With SevenNet-l3i5 (machine-learned potential), we obtain for TiZr₂HfO₈ [I-42m, no. 121] (+2% (001) biaxial strain, out-of-plane dimension fixed) an energy relative to the unstrained cell of 14.41 meV/atom and a mean in-plane stress, positive in tension of 9.875 GPa.

Calculations on WMoGa [I4mm] (on the lattice of TaMoGa) with DFT-PBEsol yield a resistivity times mean free path, ρλ (in the basal plane) of 10.84 10⁻¹⁶ Ω m² and a resistivity times mean free path, ρλ (along c) of 7.304 10⁻¹⁶ Ω m².

Calculations on Bi₃S₃O₂ [I4/mmm, no. 139] with HSE06+D3(BJ) yield a formation energy of -0.82 eV per atom.

With DFT-r2SCAN, we obtain for MgCu2SiS4 [Pmn21] (+1% biaxial strain in the (001) plane) a static dielectric constant of 8.1.

With DFT-HSE06, we obtain for Ba2P [I4/mmm] (on the lattice of Ba2As) a density of states within about 0.2 eV of the Fermi level of 0.374 states/eV per atom.

Calculations on NiLi₅ [P-62m, no. 189] with DFT-r2SCAN yield a density of 1.669 g/cm³, a mean distance to the nearest neighbour of 2.684 Å, a lattice constant a of 4.881 Å, a lattice constant c of 4.505 Å and a mean distance from the Ni site to its 12 nearest neighbours of 2.761 Å.

Calculations on In₂TlMn₃Ti₆ [Cmmm, no. 65] with DFT (LDA) (remark: doubtful: it includes the strain energy of another functional's geometry) yield a formation energy of -0.24 eV per atom.

Calculations on ScAg₂F₅ [Immm, no. 71] with r²SCAN+D3(BJ)-ATM yield a formation energy of -2.70 eV per atom.

With PBEsol+DMFT, we obtain for Al₄PtRh₃ [Pmmm, no. 47] a largest lasting moment of a d shell in the paramagnet of 0.044 μB, a largest instantaneous moment of a d shell of 1.115 μB and a mass enhancement of the quasiparticles of 1.055.

With r²SCAN+rVV10, we obtain for Mn₂MgSe₂Te [Imm2, no. 44] (remark: not the ground state) a formation energy of -0.93 eV per atom.

Calculations on Pd₇Ti [Fm-3m, no. 225] with DFT-PBEsol yield a Poisson's ratio (Hill average) of 0.340, a longitudinal speed of sound in a polycrystal of 5.169 km/s, a transverse speed of sound in a polycrystal of 2.546 km/s and an elastic Debye temperature of 348.7 K.

Calculations on Mo2WAl [Fm-3m] with DFT-HSE06 yield a theoretical band gap of 0.00 eV.